Simulation summary

Crystal; Symmetry; System; Theory; Electronic density of states near the Fermi level (within about 0.4 eV) [states/eV per atom]
Bi4PdRh; P4/mmm; bismuth-site lead (Pb_Bi), 1/16 substitution; HSE06 hybrid DFT; 0.416
C3Mo5N4Ta2; P-6m2; carbon-site phosphorus (P_C) (next to 3 Mo and 3 Ta), 16.7% P doping; r2SCAN+SOC; 0.428